Au2CaSr (Amm2)
functional: PET-OMat-S (machine-learned potential)
formation energy: -0.8 eV per atom